Relaxed structures from a DFT study of these cases:
- an O vacancy with added H near the interface of amorphous HfO2 on amorphous InGaZnO4
- an O vacancy near the interface of amorphous HfO2 on amorphous InGaZnO4

They can include metastable forms and reference structures, such as a clean host or a free molecule. Learned potentials proposed many of the starting structures, and made any amorphous part.

A periodic cell (Ga20Hf40In20O159Zn20, charge +2), relaxed in r2SCAN:
259
Lattice="11 0 0 0 11 0 0 0 26.3517" pbc="T T T"
O 7.869 1.008 0.062
O 6.073 8.363 0.114
In 1.747 9.284 0.251
O 4.405 5.692 0.44
O 5.211 0.052 0.46
Ga 0.879 4.357 0.73
O 3.462 8.242 0.692
O 10.343 5.57 0.814
In 9.478 2.161 0.894
Zn 5.262 1.998 1.005
O 0.226 7.934 1.131
O 7.639 9.754 1.542
Zn 6.998 7.508 1.626
O 7.211 5.43 1.684
In 4.854 9.555 1.838
In 1.904 1.041 1.905
In 9.711 9.554 1.859
O 0.763 10.287 1.852
O 0.883 2.908 2.046
O 1.852 5.425 1.966
Zn 7.285 0.573 2.073
O 3.689 2.141 2.189
Ga 9.03 5.509 2.207
In 3.685 6.579 2.236
O 6.68 2.414 2.349
O 8.808 7.449 2.321
Ga 0.699 6.811 2.524
O 9.277 0.85 2.643
O 9.261 3.663 2.645
Zn 2.886 3.754 2.849
O 5.39 7.748 2.819
O 3.222 10.46 2.832
Zn 6.227 4.199 2.87
O 2.023 7.853 3.197
O 4.516 4.799 3.396
O 5.858 10.869 3.398
O 10.48 5.936 3.632
Ga 1.621 9.653 3.561
Zn 4.25 0.96 3.711
In 0.117 3.86 3.817
Zn 8.161 2.467 3.857
O 10.362 9.3 3.932
O 1.244 0.66 4.088
In 9.141 7.608 4.515
In 10.213 0.391 4.582
O 2.007 4.061 4.609
O 7.662 6.011 4.596
In 5.84 7.217 4.81
Ga 6.865 10.399 4.829
O 3.745 6.745 4.895
O 7.337 8.683 5.009
O 6.79 3.292 5.051
O 8.192 0.695 5.231
O 10.207 2.626 5.194
O 3.771 1.801 5.389
O 2.103 9.501 5.407
In 3.801 4.677 5.453
Ga 7.272 4.823 5.949
Ga 3.007 8.015 5.939
In 2.051 0.655 6.079
Zn 5.49 2.131 6.063
O 5.987 0.088 6.313
O 5.621 5.568 6.39
O 9.932 7.543 6.472
O 10.982 10.771 6.496
O 4.733 8.457 6.659
Zn 0.406 8.839 6.719
Ga 10.651 3.03 6.934
Ga 7.798 0.98 7.084
O 1.822 7.423 7.207
O 0.097 4.765 7.325
O 8.384 4.895 7.416
Ga 4.877 10.131 7.425
O 3.297 4.373 7.527
Zn 1.819 5.574 7.48
Ga 9.799 6.1 7.549
O 1.043 1.938 7.621
O 6.511 2.222 7.718
O 3.163 10.741 7.711
O 9.233 2.158 7.778
Zn 5.308 6.942 7.789
O 8.494 10.623 8.119
In 10.464 0.399 8.463
O 6.98 7.302 8.665
O 0.683 9.543 8.816
In 7.835 3.441 8.959
O 5.729 10.392 9.014
Zn 2.18 2.208 9.113
Ga 4.386 4.433 9.091
In 7.528 9.176 9.194
O 4.191 6.329 9.279
O 10.273 6.691 9.288
Ga 2.461 9.983 9.282
Zn 5.579 1.33 9.399
O 4.043 2.652 9.557
O 6.156 4.553 9.716
Ga 10.926 8.342 10.009
O 3.71 8.883 10.08
O 2.273 0.474 10.294
O 7.252 1.895 10.313
O 10.207 1.024 10.431
O 9.184 3.948 10.48
In 6.354 6.53 10.538
O 9.312 9.128 10.514
Ga 9.601 5.707 10.717
Ga 3.202 7.151 10.722
O 1.576 2.762 10.945
O 1.394 7.848 11.034
O 6.584 8.859 11.114
O 2.909 5.301 11.248
Ga 4.974 9.846 11.194
In 8.421 0.486 11.272
O 5.182 0.681 11.377
O 8.192 6.508 11.494
Zn 0.77 0.694 11.585
In 3.489 1.85 11.626
Ga 1.466 4.347 11.757
Zn 6.323 2.676 11.919
O 10.917 5.281 11.929
O 4.827 6.73 12.014
In 9.624 3.13 12.376
In 8.515 8.431 12.411
O 4.696 3.45 12.473
O 0.416 10.032 12.542
Ga 4.08 5.165 12.756
O 4.196 9.371 12.805
O 7.851 2.086 12.927
Ga 1.058 8.383 12.938
O 8.349 10.524 13.054
O 10.861 1.687 13.227
O 2.652 1 13.332
O 10.345 7.59 13.329
O 1.951 6.793 13.462
Zn 5.412 8.038 13.475
O 1.52 4.02 13.59
O 7.23 8 13.922
Zn 10.367 10.78 13.927
Hf 0.086 5.806 14.037
O 9.735 4.292 14.064
Zn 3.238 10.317 14.168
Hf 1.53 2.192 14.496
O 6.964 4.702 14.52
O 4.028 5.402 14.594
Hf 7.58 0.946 14.711
O 1.801 8.91 14.806
O 5.828 2.291 15.265
Hf 2.83 7.155 15.326
O 4.677 7.96 15.302
Zn 8.19 7.465 15.361
O 9.18 10.971 15.453
O 0.821 0.36 15.594
Hf 5.367 4.235 15.596
O 9.619 6.246 15.636
O 3.152 2.487 15.735
Hf 8.531 4.398 15.708
O 8.6 2.377 15.773
O 1.245 5.828 15.779
O 6.326 10.835 15.803
O 3.797 10.485 16.048
O 0.581 2.849 16.232
Hf 4.677 1.213 16.595
Hf 10.193 1.322 16.656
Hf 5.503 9.191 16.674
Hf 1.16 9.668 16.794
O 7.38 8.226 16.944
O 6.869 5.051 16.966
O 2.429 8.003 17.167
O 10.622 8.185 17.151
Hf 10.994 6.17 17.336
O 4.375 4.076 17.429
Hf 2.197 3.311 17.478
O 9.793 4.522 17.455
O 10.463 10.64 17.834
O 4.955 7.562 17.97
O 5.953 1.594 18.103
Hf 8.977 8.906 18.227
O 3.439 1.889 18.254
O 9.414 1.965 18.403
O 1.63 5.098 18.366
Hf 6.516 6.427 18.365
O 2.152 10.341 18.351
O 5.026 10.076 18.499
O 7.926 10.525 18.674
O 1.054 2.364 18.877
Hf 3.425 8.627 19.051
Hf 5.142 3.199 19.224
O 8.156 7.245 19.207
Hf 10.179 3.664 19.316
O 10.556 6.111 19.349
O 5.686 5.267 19.682
Hf 6.316 0.329 19.829
Hf 9.637 0.432 19.762
Hf 2.51 0.841 19.787
O 1.613 7.872 19.772
O 9.939 9.155 19.987
O 6.803 2.531 20.244
O 8.621 4.634 20.213
Hf 1.377 5.879 20.331
O 4.544 1.328 20.431
O 4.223 7.607 20.647
O 0.522 0.225 20.655
O 2.996 9.982 20.653
O 4.01 3.836 20.782
O 9.722 2.251 20.853
O 0.455 4.144 20.891
Hf 9.236 6.479 20.93
O 8.087 0.245 21.058
Hf 0.719 9.175 21.14
O 6.003 9.874 21.439
O 2.279 1.982 21.509
Hf 4.628 5.71 21.605
Hf 7.686 3.532 21.744
O 0.106 7.01 21.732
O 8.004 7.75 21.877
Hf 0.409 2.278 21.987
O 2.524 5.95 21.971
O 6.527 5.193 22.173
Hf 4.191 9.207 22.273
Hf 4.151 2.345 22.363
Hf 7.916 9.722 22.413
O 2.073 8.681 22.621
O 10.11 9.543 22.597
O 8.931 5.359 22.712
O 4.055 0.212 22.855
O 6.217 2.47 22.892
O 5.098 7.34 23.073
O 4.167 4.297 23.215
O 8.785 2.807 23.337
O 0.608 0.808 23.507
Hf 7.22 6.663 23.521
Hf 1.538 6.938 23.457
O 0.467 3.406 23.623
O 8.512 0.038 24.042
O 7.221 8.711 24.096
O 3.301 2.118 24.34
Hf 9.699 4.38 24.413
Hf 10.399 10.405 24.431
O 3.985 9.232 24.51
O 6.127 0.289 24.554
Hf 7.316 1.97 24.582
O 0.088 6.004 24.565
O 2.957 6.325 24.706
Hf 4.138 0.214 24.879
O 5.904 5.799 24.876
O 0.614 8.607 24.909
Hf 1.223 2.03 25.067
O 8.541 6.287 25.11
Hf 4.001 4.324 25.191
Hf 4.599 7.388 25.335
O 8.242 3.572 25.673
O 5.58 3.058 25.751
Hf 7.26 9.993 25.786
Hf 10.162 7.253 25.855
O 9.287 9.2 25.914
O 10.793 0.769 25.972
O 10.753 3.292 25.983
O 2.264 3.685 26.036
O 2.39 0.359 26.122
Zn 6.811 4.775 26.267

A periodic cell (Ga20Hf40In20O159Zn20), relaxed in r2SCAN:
259
Lattice="11 0 0 0 11 0 0 0 26.3517" pbc="T T T"
O 7.804 1.051 0.033
O 6.021 8.4 0.115
In 1.696 9.317 0.236
O 5.141 0.077 0.437
O 4.338 5.72 0.448
Ga 0.838 4.349 0.724
O 3.411 8.273 0.679
In 9.447 2.203 0.877
O 10.341 5.607 0.909
Zn 5.22 2.018 0.992
O 0.203 7.972 1.113
O 7.597 9.798 1.53
Zn 6.978 7.554 1.63
O 7.163 5.466 1.735
In 4.822 9.581 1.824
O 0.73 10.309 1.843
In 1.856 1.06 1.918
In 9.679 9.614 1.871
O 0.749 2.868 1.988
O 1.823 5.384 1.983
Zn 7.25 0.613 2.079
O 3.646 2.16 2.184
In 3.625 6.611 2.244
O 6.637 2.45 2.293
Ga 8.973 5.544 2.293
O 8.8 7.504 2.298
Ga 0.641 6.79 2.474
O 9.258 0.864 2.613
O 9.218 3.684 2.663
O 5.346 7.774 2.795
O 3.19 10.457 2.824
Zn 2.951 3.781 2.901
Zn 6.189 4.209 2.946
O 1.968 7.846 3.146
O 5.835 10.89 3.399
O 4.489 4.903 3.459
Ga 1.606 9.638 3.595
Zn 4.205 0.946 3.713
O 10.454 5.96 3.654
Zn 8.151 2.457 3.842
In 0.114 3.879 3.796
O 10.348 9.343 3.935
O 1.248 0.634 4.093
O 7.691 6.043 4.514
In 9.143 7.658 4.535
In 10.217 0.429 4.616
O 2.009 4.018 4.588
In 5.803 7.225 4.761
Ga 6.854 10.429 4.838
O 6.753 3.349 4.934
O 3.678 6.844 4.96
O 7.309 8.701 4.958
O 8.18 0.747 5.189
O 10.264 2.642 5.197
O 3.752 1.765 5.386
O 2.101 9.466 5.452
In 3.646 4.836 5.572
Ga 7.301 4.841 5.868
Zn 5.457 2.186 6.03
In 2.054 0.654 6.115
Ga 3.025 8.037 6.152
O 6.009 0.124 6.327
O 5.666 5.627 6.3
O 9.988 7.565 6.46
O 0.028 10.814 6.51
O 4.796 8.506 6.684
Zn 0.435 8.869 6.767
Ga 10.71 3.082 6.945
Ga 7.807 1.018 7.096
O 0.204 4.803 7.32
O 8.445 4.884 7.299
O 1.86 7.488 7.444
Ga 9.861 6.087 7.504
Ga 4.944 10.164 7.477
O 6.532 2.319 7.598
O 3.298 4.531 7.612
O 1.074 1.965 7.674
O 9.283 2.163 7.723
Zn 5.637 7.012 7.689
O 3.23 10.799 7.736
O 8.585 10.555 7.912
Zn 1.788 5.677 8.192
In 10.433 0.451 8.491
O 7.309 7.327 8.582
O 0.722 9.643 8.845
In 7.819 3.469 8.915
O 5.835 10.375 9.043
Zn 2.207 2.358 9.144
Ga 4.345 4.572 9.198
O 4.576 6.537 9.226
O 10.5 6.64 9.233
In 7.697 9.242 9.192
Ga 2.494 10.099 9.298
Zn 5.649 1.431 9.47
O 4.08 2.702 9.559
O 6.193 4.571 9.69
O 7.514 1.633 9.898
Ga 0.07 8.304 9.948
O 9.456 3.968 10.088
O 3.722 8.968 10.062
O 2.541 5.494 10.207
O 2.217 0.551 10.368
In 6.443 6.58 10.411
O 10.212 0.961 10.529
O 9.437 8.944 10.456
Ga 3.331 7.184 10.595
Ga 9.827 5.656 10.661
O 1.622 3.018 10.94
O 1.484 7.952 11.087
O 6.673 8.743 11.056
Ga 5.102 9.846 11.067
O 5.185 0.673 11.28
In 10.606 2.897 11.445
O 8.304 6.293 11.45
Zn 0.771 0.232 11.621
In 8.142 0.772 11.571
In 3.572 1.92 11.629
Ga 2.054 4.662 11.884
O 0.061 5.095 11.902
O 4.769 6.693 11.918
O 3.81 3.951 12.219
In 8.682 8.345 12.347
O 4.483 9.404 12.771
O 0.278 9.858 12.779
Ga 5.142 5.033 12.852
Ga 1.074 8.205 12.949
O 8.372 10.303 12.983
O 10.768 1.58 13.061
O 7.434 1.935 13.081
Zn 7.615 5.282 13.14
O 2.639 1.009 13.294
O 2.041 6.46 13.301
O 10.419 7.357 13.348
Zn 5.608 8.029 13.43
O 1.324 3.89 13.6
O 7.407 7.389 13.723
Zn 10.028 10.867 13.912
Zn 3.397 10.299 13.999
O 9.239 4.7 14.076
Hf 0.093 5.558 14.059
Hf 1.304 2.073 14.373
O 2.002 8.662 14.609
O 4.401 5.376 14.686
Hf 7.133 1.315 14.857
Hf 3.047 6.888 15.129
O 5.238 2.325 15.18
O 4.772 8.07 15.268
Zn 8.328 7.166 15.386
O 0.638 0.221 15.534
O 8.888 0.518 15.48
Hf 5.811 4.245 15.632
O 7.603 3.073 15.713
O 10.825 2.84 15.763
O 1.498 5.641 15.787
O 5.912 10.885 15.765
O 2.625 2.467 15.914
O 3.322 10.577 15.933
O 10.002 6.192 15.969
O 7.179 5.675 16.101
Hf 9.123 4.318 16.223
Hf 1.506 9.617 16.503
Hf 4.308 1.221 16.579
O 7.68 8.525 16.624
Hf 5.756 9.08 16.701
Hf 10.233 1.144 16.788
O 2.484 7.741 17.061
O 10.849 8.348 17.115
Hf 1.686 3.385 17.451
O 5.242 4.303 17.469
Hf 0.597 6.482 17.469
O 10.825 4.364 17.592
O 5.197 7.433 17.931
O 5.675 1.474 18.048
O 8.269 4.592 18.039
O 10.27 10.589 18.029
Hf 9.044 8.858 18.17
O 2.212 10.255 18.236
O 9.195 2.058 18.284
O 3.289 2.312 18.344
Hf 6.651 6.006 18.264
O 0.845 1.847 18.363
O 2.067 5.176 18.534
O 4.978 9.928 18.472
O 7.831 10.401 18.728
O 8.057 7.226 19.048
Hf 3.504 8.461 18.985
Hf 5.058 3.17 19.224
Hf 9.749 3.877 19.307
O 10.53 6.08 19.307
O 1.571 7.751 19.597
Hf 9.445 0.542 19.71
Hf 2.396 0.785 19.658
Hf 6.167 0.232 19.786
O 5.752 5.189 19.819
O 9.899 8.754 20.041
O 6.715 2.444 20.164
O 4.403 1.24 20.373
Hf 1.344 5.758 20.383
O 0.348 0.178 20.569
O 8.548 4.839 20.573
O 4.161 7.553 20.636
O 2.86 9.899 20.563
O 0.429 3.99 20.657
O 9.547 2.317 20.795
O 3.989 3.808 20.836
Hf 9.204 6.771 20.887
O 7.967 0.247 21.049
Hf 0.708 9.104 21.02
O 2.138 1.943 21.355
O 5.869 9.886 21.417
Hf 7.453 3.505 21.711
Hf 4.597 5.68 21.653
O 0.121 7.004 21.734
O 7.777 7.823 21.819
Hf 0.277 2.253 21.892
O 2.476 5.926 22.015
Hf 4.007 2.302 22.329
O 6.456 5.162 22.335
Hf 4.083 9.191 22.253
Hf 7.807 9.767 22.422
O 1.993 8.684 22.579
O 9.982 9.531 22.56
O 3.933 0.182 22.822
O 6.05 2.4 22.841
O 8.935 5.72 22.886
O 5.011 7.369 23.078
O 4.079 4.276 23.245
O 8.587 2.938 23.288
O 0.511 0.821 23.439
O 0.317 3.414 23.511
Hf 1.46 6.963 23.483
Hf 7.201 6.707 23.551
O 8.447 0.08 24.028
O 7.187 8.735 24.122
O 3.15 2.071 24.258
Hf 9.609 4.443 24.368
Hf 10.326 10.406 24.377
O 6.052 0.287 24.526
O 3.885 9.247 24.501
Hf 7.175 2.024 24.597
O 0.036 6.021 24.628
O 2.896 6.353 24.716
Hf 4.053 0.225 24.858
O 5.842 5.838 24.895
O 0.558 8.622 24.883
Hf 1.126 2.054 25.006
Hf 3.964 4.362 25.213
O 8.426 6.312 25.296
Hf 4.536 7.422 25.341
O 5.488 3.005 25.674
O 8.174 3.601 25.663
Hf 7.216 10.035 25.788
O 10.717 0.806 25.909
O 10.691 3.358 25.926
Hf 10.099 7.275 25.904
O 9.246 9.24 25.908
O 2.212 3.682 25.996
O 2.319 0.389 26.104
Zn 6.896 4.95 26.264

A periodic cell (Ga20Hf40In20O159Zn20, charge +2), relaxed in HSE06:
259
Lattice="11 0 0 0 11 0 0 0 26.3517" pbc="T T T"
O 7.875 1.014 0.065
O 6.072 8.374 0.11
In 1.739 9.287 0.256
O 4.393 5.709 0.426
O 5.21 0.053 0.466
Ga 0.878 4.349 0.727
O 3.453 8.255 0.677
O 10.357 5.574 0.807
In 9.488 2.14 0.894
Zn 5.258 1.995 1.019
O 0.21 7.938 1.129
O 7.669 9.746 1.523
Zn 6.996 7.494 1.614
O 7.217 5.415 1.679
In 4.85 9.548 1.82
In 1.898 1.027 1.912
O 1.856 5.427 1.947
In 9.715 9.529 1.863
O 0.757 10.279 1.851
O 0.898 2.901 2.048
Zn 7.293 0.56 2.07
O 3.675 2.122 2.196
Ga 9.037 5.494 2.188
In 3.676 6.59 2.209
O 8.801 7.426 2.328
O 6.665 2.395 2.381
Ga 0.69 6.795 2.505
O 9.278 0.846 2.643
O 9.268 3.652 2.628
Zn 2.88 3.749 2.829
O 5.384 7.744 2.796
O 3.215 10.44 2.809
Zn 6.238 4.195 2.88
O 2.011 7.843 3.171
O 4.512 4.807 3.372
O 5.859 10.834 3.384
Ga 1.628 9.64 3.548
O 10.482 5.915 3.615
Zn 4.242 0.925 3.703
In 0.115 3.846 3.809
Zn 8.167 2.46 3.864
O 10.332 9.275 3.926
O 1.228 0.625 4.091
In 9.13 7.58 4.508
In 10.203 0.353 4.576
O 2.005 4.078 4.587
O 7.654 5.994 4.61
In 5.848 7.21 4.782
Ga 6.857 10.374 4.819
O 3.764 6.785 4.863
O 7.328 8.66 4.997
O 6.775 3.297 5.064
O 8.182 0.667 5.218
O 10.191 2.598 5.159
O 3.762 1.708 5.398
In 3.797 4.738 5.392
O 2.096 9.486 5.393
Ga 3.01 8.019 5.937
Zn 5.479 2.108 6.049
Ga 7.247 4.822 5.973
In 2.035 0.609 6.08
O 5.987 0.055 6.306
O 5.615 5.615 6.383
O 9.912 7.489 6.463
O 10.959 10.736 6.497
O 4.707 8.466 6.68
Zn 0.387 8.803 6.699
Ga 10.625 2.955 6.904
Ga 7.77 0.924 7.068
O 1.8 7.375 7.143
O 0.062 4.697 7.261
O 3.292 4.381 7.416
Zn 1.767 5.523 7.386
Ga 4.86 10.139 7.437
O 8.344 4.881 7.454
Ga 9.796 6.038 7.53
O 1.007 1.887 7.594
O 6.514 2.183 7.706
O 3.141 10.725 7.729
O 9.218 2.103 7.775
Zn 5.264 6.962 7.808
O 8.483 10.543 8.048
In 10.417 0.32 8.477
O 6.823 7.372 8.845
O 0.705 9.497 8.8
In 7.858 3.356 8.972
Ga 4.342 4.408 8.98
O 5.707 10.42 9.014
Zn 2.111 2.191 9.092
In 7.548 9.193 9.232
O 4.131 6.281 9.261
O 10.302 6.588 9.266
Ga 2.459 9.991 9.316
Zn 5.537 1.38 9.381
O 3.96 2.672 9.498
O 6.122 4.482 9.56
Ga 10.976 8.244 9.954
O 3.754 8.927 10.129
O 2.171 0.492 10.292
O 7.201 1.902 10.348
O 10.03 0.891 10.442
In 6.346 6.281 10.539
O 9.383 8.979 10.484
O 9.112 3.949 10.559
Ga 9.57 5.705 10.738
Ga 3.236 7.167 10.706
O 1.506 2.831 10.895
O 1.444 7.865 11.014
O 6.883 9.58 11.205
Ga 5.018 9.985 11.189
In 8.214 0.384 11.338
O 2.886 5.367 11.309
O 5.058 0.823 11.354
O 8.151 6.562 11.45
Zn 0.632 0.654 11.546
In 3.361 1.936 11.607
Ga 1.428 4.4 11.738
O 10.921 5.38 11.917
Zn 6.213 2.565 11.984
O 4.886 6.749 11.975
In 9.527 3.059 12.414
O 4.636 3.497 12.435
In 8.614 8.473 12.419
O 0.497 10.045 12.603
Ga 4.052 5.207 12.776
O 4.33 9.448 12.81
Ga 1.077 8.381 12.927
O 7.774 2.015 12.968
O 10.875 1.707 13.213
O 8.532 10.545 13.189
O 2.68 1.047 13.353
O 10.374 7.609 13.352
O 1.971 6.825 13.482
Zn 5.457 8.061 13.485
O 1.508 4.046 13.568
O 7.285 7.98 13.857
O 9.717 4.312 14.023
Hf 0.096 5.807 14.031
Zn 10.428 10.801 13.99
Zn 3.264 10.343 14.152
Hf 1.534 2.218 14.49
O 6.978 4.705 14.526
O 4.05 5.433 14.606
Hf 7.653 0.905 14.779
O 1.84 8.936 14.832
O 5.849 2.314 15.306
Hf 2.844 7.185 15.344
O 4.7 7.979 15.298
Zn 8.19 7.479 15.351
O 0.849 0.387 15.619
Hf 5.387 4.253 15.61
O 9.626 6.24 15.631
O 9.229 10.967 15.58
O 3.154 2.505 15.747
Hf 8.547 4.402 15.704
O 8.668 2.387 15.765
O 1.251 5.861 15.778
O 6.352 10.843 15.836
O 3.843 10.505 16.044
O 0.6 2.887 16.219
Hf 4.689 1.239 16.606
Hf 10.241 1.349 16.71
Hf 5.507 9.207 16.69
Hf 1.179 9.676 16.808
O 7.397 8.235 16.939
O 6.887 5.068 16.964
O 2.454 8.022 17.183
O 10.638 8.191 17.156
Hf 10.995 6.169 17.333
O 4.394 4.077 17.436
Hf 2.209 3.321 17.477
O 9.798 4.522 17.459
O 10.506 10.651 17.881
O 4.974 7.572 17.973
O 5.956 1.593 18.125
Hf 8.995 8.921 18.228
O 3.447 1.91 18.271
O 9.4 1.967 18.427
O 1.631 5.106 18.361
Hf 6.529 6.435 18.372
O 2.188 10.347 18.354
O 5.042 10.07 18.522
O 7.942 10.527 18.693
O 1.04 2.353 18.839
Hf 3.441 8.634 19.065
Hf 5.151 3.2 19.237
O 8.168 7.257 19.205
Hf 10.179 3.664 19.324
O 10.557 6.11 19.349
O 5.695 5.272 19.682
Hf 6.326 0.332 19.84
Hf 9.648 0.432 19.779
Hf 2.522 0.84 19.793
O 1.623 7.877 19.775
O 9.947 9.161 19.996
O 8.628 4.638 20.224
O 6.805 2.534 20.261
Hf 1.373 5.887 20.325
O 4.552 1.329 20.44
O 0.54 0.228 20.666
O 4.232 7.611 20.657
O 3.004 9.985 20.661
O 4.032 3.838 20.794
O 9.745 2.25 20.861
O 0.467 4.141 20.881
Hf 9.239 6.484 20.929
O 8.093 0.246 21.069
Hf 0.726 9.177 21.143
O 2.291 1.993 21.502
O 6.015 9.877 21.451
Hf 4.63 5.712 21.615
O 0.112 7.011 21.725
Hf 7.681 3.547 21.754
O 8.012 7.75 21.883
Hf 0.424 2.28 21.99
O 2.525 5.948 21.961
O 6.528 5.205 22.178
Hf 4.201 9.21 22.277
Hf 4.159 2.345 22.369
Hf 7.923 9.722 22.415
O 2.078 8.678 22.62
O 10.117 9.547 22.601
O 8.927 5.362 22.713
O 4.065 0.216 22.863
O 6.221 2.482 22.906
O 5.104 7.344 23.078
O 4.167 4.296 23.22
O 8.78 2.816 23.335
Hf 1.546 6.936 23.448
O 0.611 0.814 23.51
Hf 7.225 6.667 23.523
O 0.463 3.401 23.629
O 8.514 0.037 24.047
O 7.231 8.712 24.096
O 3.302 2.114 24.344
Hf 9.702 4.379 24.41
Hf 10.404 10.407 24.431
O 3.996 9.237 24.5
O 6.131 0.296 24.567
Hf 7.322 1.971 24.584
O 0.093 6.008 24.554
O 2.965 6.329 24.694
Hf 4.142 0.214 24.883
O 5.91 5.811 24.88
O 0.624 8.613 24.915
Hf 1.226 2.03 25.07
O 8.555 6.286 25.106
Hf 3.997 4.334 25.191
Hf 4.602 7.396 25.328
O 8.244 3.571 25.66
O 5.569 3.072 25.771
Hf 10.171 7.255 25.842
Hf 7.273 9.994 25.782
O 9.296 9.195 25.896
O 10.798 0.768 25.97
O 10.749 3.284 25.99
O 2.261 3.687 26.029
O 2.388 0.351 26.125
Zn 6.813 4.765 26.259
